We ran AM05 on Sb_P in LiFeP (P4/nmm, No. 129) (doped with 12.5% antimony) and found that its density of states within about 0.4 eV of the Fermi level is 0.533 states/eV per atom.

We ran GGA-PBEsol on ordered Al0.5In0.5 (P4/mmm, No. 123) and found that its density of states within about 0.4 eV of the Fermi level is 0.429 states/eV per atom.

When a sheet of CuC2N2S2 is calculated with r²SCAN, the density of states within about 0.4 eV of the Fermi level is 0.232 states/eV per atom.

When Hf_Ti in VTiCN (R3m, No. 160) (1 of 7 replaced) is calculated with PW91, the density of states within about 0.4 eV of the Fermi level is 0.423 states/eV per atom.

When ordered Hf0.5Zr1.5CSi (Pm, No. 6) is calculated with GGA-PBE, the density of states within about 0.4 eV of the Fermi level is 0.296 states/eV per atom.

When C_i[0] in Si3CGe2 (P3m1, No. 156) (periodic cell with 24 atoms) is calculated with GFN1-xTB (tight binding), the density of states within about 0.4 eV of the Fermi level is 0.272 states/eV per atom.

When Mo_Ta in Ba2RuTaO6 (Fm-3m, No. 225) (1 of 4 replaced) is calculated with GGA-PBEsol, the density of states within about 0.4 eV of the Fermi level is 0.283 states/eV per atom, the spin polarisation near the Fermi level is -45.67 %, the net spin moment of the cell is 2.886 μB and the largest spin moment on one atom is 0.697 μB.

We ran GGA-PBEsol on PdAu (R-3m, No. 166) (remark: doubtful) and found that its density of states within about 0.4 eV of the Fermi level is 0.655 states/eV per atom.

We ran GGA-PBE on B_C in Ti2CSn MAX phase (with 25% boron and +1.6% equibiaxial strain parallel to (0001) in the ordered crystal's frame) and found that its density of states within about 0.4 eV of the Fermi level is 0.447 states/eV per atom.

When HfScGaAl (Imma) is calculated with GGA-PBE, the density of states within about 0.4 eV of the Fermi level is 0.794 states/eV per atom.

We ran GGA-PBE on Sc2NiAl3 (P-3m1) and found that its density of states within about 0.4 eV of the Fermi level is 0.394 states/eV per atom.

We ran GGA-PBEsol on Ni_Co[0] in TiCoNiSi6 (P3m1, No. 156) (periodic cell with 36 atoms) and found that its density of states within about 0.4 eV of the Fermi level is 0.274 states/eV per atom.

We ran GGA-PBEsol on O_N (next to 6 Zr) in ordered Hf0.25Zr0.75N (Pm-3m, No. 221) (1 of 32 replaced) and found that its density of states within about 0.4 eV of the Fermi level is 0.311 states/eV per atom.

When Co_Ta[0] in L12 TaCo3 (periodic cell with 32 atoms) is calculated with WC (remark: doubtful), the density of states within about 0.4 eV of the Fermi level is 1.178 states/eV per atom and the spin polarisation near the Fermi level is -6.19 %.

When MnV (Pm-3m, No. 221) is calculated with LDA, the density of states within about 0.4 eV of the Fermi level is 0.541 states/eV per atom.

We ran r²SCAN on TiW4Ru5 (P4/mmm, No. 123) and found that its density of states within about 0.4 eV of the Fermi level is 0.812 states/eV per atom.

We ran r²SCAN on Zr_Ti in TiWCN (P3m1, No. 156) (doped with 25% zirconium) and found that its density of states within about 0.4 eV of the Fermi level is 0.154 states/eV per atom, its spin polarisation near the Fermi level is -12.46 %, its net spin moment of the cell is 3.894 μB and its largest spin moment on one atom is 0.762 μB.

We ran rev-vdW-DF2 on V_C[0] in rock-salt niobium carbide (periodic cell with 32 atoms) and found that its density of states within about 0.4 eV of the Fermi level is 0.381 states/eV per atom.

We ran r2SCAN+D3(BJ) on N_i[0] in CdB4Sn (Pmmm, No. 47) (periodic cell with 24 atoms) and found that its density of states within about 0.4 eV of the Fermi level is 0.202 states/eV per atom.

We ran SCAN on ordered Ni3Ge0.5Si0.5 (P4/mmm, No. 123) (remark: doubtful) and found that its density of states within about 0.4 eV of the Fermi level is 0.559 states/eV per atom.

When TaNbCN (Pmm2) is calculated with r2SCAN+D3(BJ), the density of states within about 0.4 eV of the Fermi level is 0.497 states/eV per atom.

When Pb_Al in CaAl2Si2 (P-3m1, No. 164) (1 of 12 replaced) is calculated with GGA-PBE, the density of states within about 0.4 eV of the Fermi level is 0.157 states/eV per atom.

We ran r²SCAN on Hf2NbTi2C5 (Imm2, No. 44) and found that its density of states within about 0.4 eV of the Fermi level is 0.195 states/eV per atom.

We ran r²SCAN on Ta_Mo in TiMoSi (Ima2, No. 46) (doped with 12.5% tantalum) and found that its density of states within about 0.4 eV of the Fermi level is 0.688 states/eV per atom.